Computed values

r2SCAN+rVV10 gives triclinic AlInCdTeSe$_3$ (space group #1) a hole band mass in a direction inclined at 18° to [001] of 0.21 m_0, an effective hole mass at 8 degrees from the direction perpendicular to the a–c plane of 1.2 m_0 and a hole effective mass at 19° from the normal to the bc plane of 3.2 m_0.